When ordered CdS₀.₅Se₀.₂₅Te₀.₂₅ (space group Pmmm) is calculated with DFT-PBEsol, the formation energy is -0.39 eV/atom.